Simulation summary

We ran HSE on a (11-20)-oriented CaAl2Si2-type BaMg2As2 surface (space group P-3m1) (8.9 Å slab) and found that its surface energy is 0.70 J/m2.
When GaAlN2 (space group Cm) is calculated with GGA-PBEsol, the calculated smallest direct gap is 2.909 eV.
When a (11-20)-oriented hexagonal InVSe2 surface (space group P-6m2) (8.2 Å slab) is calculated with r²SCAN, the surface energy is 0.80 J/m2.
When the (100) surface of CaMgPt2Al (space group I-4m2) (12.3 Å film) is calculated with HSE (remark: doubtful: it includes the strain energy of another functional's geometry), the surface energy is 1.09 J/m2.
When a (100)-oriented tetragonal U2SbN2 surface (space group I4/mmm) (3.8 Å slab) is calculated with PBEsol+D3(BJ)-ATM, the work function is 4.15 eV.
We ran GGA-PBEsol on a (100)-oriented tetragonal Ti2Si surface (space group I4/mcm) (15.2 Å slab) and found that its surface energy is 2.89 J/m2.
When bismuth at the tin position (BiSn) (site 1 of 3) in monoclinic LaPtSn2 (space group P21/m) (1/16 substitution) is calculated with GGA-PBEsol, the density of states within about 0.4 eV of the Fermi level is 0.365 states/eV per atom.
When CsRbAg2Br6 (space group I-4m2) is calculated with r²SCAN, the density is 4.748 g/cm³, the mean distance to the nearest neighbour is 2.831 Å, the lattice constant a is 7.610 Å, the lattice constant c is 11.03 Å, the mean distance from Rb to its 12 nearest neighbours is 3.840 Å and the mean distance from Cs to its 12 nearest neighbours is 3.840 Å.
When Cu substituting for Pd in L11 PdAg (space group R-3m) (1 in 16) is calculated with rev-vdW-DF2, the density of states within about 0.4 eV of the Fermi level is 0.474 states/eV per atom.
We ran r2SCAN+rVV10 on cobalt at the nickel position (CoNi) in orthorhombic ZrNiB4 (space group Cmmm) (1/4 substitution) and found that its density of states within about 0.4 eV of the Fermi level is 0.294 states/eV per atom.
When a (10-10)-oriented rhombohedral NaYTl2Cl6 surface (space group R-3) (8.7 Å slab) is calculated with PET-OMat-S (machine-learned potential), the surface energy is 0.21 J/m2.
When a neutral gallium monovacancy (VGa) in cubic RhCoZnGa (space group F-43m) (32-site supercell) is calculated with r2SCAN+rVV10 (remark: doubtful), the density of states within about 0.4 eV of the Fermi level is 0.702 states/eV per atom.
We ran DFT-LDA on a (10-10)-oriented film of Sr2Cu3Al6 (film thickness ~13 Å, plane indexed on the ordered lattice) and found that its work function is 3.25 eV.
We ran DFT-LDA on a neutral iodine monovacancy (VI) (2-fold site) in rhombohedral RbYIn2I6 (space group R3) (30-atom supercell, elemental reference states) (remark: doubtful: it includes the strain energy of another functional's geometry) and found that its formation energy is 3.57 eV.
We ran HSE on a (10-11)-oriented AlB2-type scandium diboride surface (space group P6/mmm) (8.5 Å slab) and found that its work function is 3.87 eV. Measurements on ScB2 (P6/mmm) find a work function of 2.8 eV (Richardson value, stabilized emission, A = 4.6 A/cm2/K2, thermionic emission).
When a (11-20)-oriented trigonal Co2NiCu3 surface (space group P3m1) (7.4 Å slab) is calculated with HSE, the density of states within about 0.2 eV of the Fermi level is 0.280 states/eV per atom, the spin polarisation near the Fermi level is 2.51 % and the largest spin moment on one atom is 2.185 μB.
When a neutral rhodium monovacancy (VRh) (site 5 of 5) in tetragonal Rh14CuAl (space group P4/mmm) (32-atom supercell, elemental reference states) is calculated with SevenNet-l3i5 (machine-learned potential), the formation energy is 1.15 eV.
When orthorhombic CaY2Au2AgIn3 (space group Imm2) is calculated with GGA-PBEsol, the calculated band gap is 0.00 eV.
We ran DFT-LDA on germanium at the tin position (GeSn) in stannite copper cobalt tin selenide (1/4 substitution) and found that its substitution energy is 0.24 eV.
We ran GGA-PBEsol on silicon at the gallium position (SiGa) in tetragonal SrCuGa2Al (space group I-4m2) (1/10 substitution) and found that its substitution energy is -0.17 eV.
When A15 Cr3Rh (space group Pm-3n) is calculated with r2SCAN+SOC, the density of states within about 0.4 eV of the Fermi level is 1.377 states/eV per atom.
We ran OFR2 on tetragonal TiMo2 (space group I4/mmm) (remark: doubtful: it includes the strain energy of another functional's geometry) and found that its formation energy is -0.15 eV/atom.
We ran r²SCAN on a (100) film of V2MoAu (about 9 Å thick (on the ordered crystal's own axes), with Cu for the outermost Au) (remark: doubtful) and found that its magnetic moment is 0.36 μB/atom.
We ran TM on the (100) surface of SrNiGe3 (space group I4mm) (8.7 Å film) and found that its work function is 3.82 eV.
We ran r²SCAN on a (100)-oriented orthorhombic Ti2RuCoSi2 surface (space group Pmn21) (3.8 Å slab) and found that its mean distance to the nearest neighbour is 2.272 Å, its distance between the film's outermost nuclei is 2.538 Å and its shortest distance between two atoms is 2.217 Å.
When a neutral yttrium monovacancy (VY) in orthorhombic YScIn2N4 (space group Cmmm) (32-atom supercell, elemental reference states) is calculated with r²SCAN, the formation energy is 9.16 eV.
When a neutral antimony monovacancy (VSb) (site 4 of 4) in monoclinic ordered Ga0.75Al0.25Sb (space group Pm) (32-site supercell) is calculated with HSE, the calculated widest gap near the Fermi level is 0.501 eV and the calculated gap between filled and empty levels is 0.000 eV.
When zirconium at the iridium position (ZrIr) in A15 Ti3Ir (1/8 substitution) is calculated with GGA-PBEsol, the substitution energy is 3.18 eV.
We ran r²SCAN on a (100)-oriented tetragonal PtPd3Ni4 surface (space group I4/mmm) (7.5 Å slab) and found that its magnetic moment is 0.67 μB/atom.
When Sc6Sb2P (space group P-62m) is calculated with vdW-DF-cx, the density of states within about 0.4 eV of the Fermi level is 1.205 states/eV per atom, the shear modulus (Hill average) is 56.08 GPa, the Young's modulus (Hill average) is 138.6 GPa, the elastic constant C11 is 159.4 GPa, the elastic constant C12 is 51.73 GPa and the elastic constant C13 is 55.45 GPa.
When selenium at the sulfur position (Se_S) (site 2 of 8) in trigonal TiMo2VS8 (space group P3m1) (1/24 substitution) is calculated with rVV10, the density of states within about 0.4 eV of the Fermi level is 0.250 states/eV per atom, the spin polarisation near the Fermi level is -20.70 %, the net spin moment of the cell is 2.601 μB and the largest spin moment on one atom is 0.820 μB.
When a (110)-oriented monoclinic TiMoSi4 surface (space group C2/m) (10.1 Å slab) is calculated with HSE, the density of states within about 0.2 eV of the Fermi level is 0.319 states/eV per atom.